Computed values

When Ga$_6$RuNi$_5$ (No. 65) is calculated with r2SCAN, the average volume of nickel atoms by Bader partitioning is 12.1 Å3, the average volume of ruthenium atoms by Bader partitioning is 16.3 Å3 and the average volume of gallium atoms by Bader partitioning is 11.7 Å3.